At the LDA level, VSn3S7Se (space group P3m1) (-1% biaxial strain in the (0001) plane) shows a DOS within ~0.4 eV of EF of 0.294 states/eV per atom, a spin polarization P close to the Fermi level of 66.54 % and a highest spin moment of any atom of 1.431 Bohr magnetons.
According to r2SCAN+rVV10, monoclinic CoNi6PtSi8 (space group Pm, No. 6) has a DOS within ~0.4 eV of EF of 0.260 states/eV per atom.